First-principles data

Calculations on ZnGeO3 ilmenite ((11-20)-plane biaxial strain: +1.5%) with r2SCAN+D3(BJ) yield an average electronic part of the relative permittivity of 4.037 and a directionally averaged long-wavelength refractive index of 2.009.